First-principles data

When interstitial Ag in alpha-quartz SiO2 (P3221) (net spin 0 μB at charge +1 and 1 μB at charge 0) is calculated with HSE06 (remark: one charge is never the lowest (negative U); one vibration describes it poorly; from an extrapolated curve; such values missed their lab check), the Huang-Rhys parameter for charge state 0, from the relaxed geometry of charge state +1 is 78.